DFT results

| Compound | Space group | System | Method | Hole effective mass (harmonic mean over directions) [mₑ] |
|---|---|---|---|---|
| Cd6S2Se3Te | Pm | -0.8% uniaxial strain along [001] | PBEsol+D3 | 0.197 |